Computed values

ordered Ge₀.₇₅Si₀.₂₅ (P3m1) by r2SCAN+rVV10 -> calculated band gap 0.35 eV
Nb1 S7 Se1 W3 (Cm), ε_[100] = -1%, uniaxial by vdW-DF2 -> calculated band gap 0.00 eV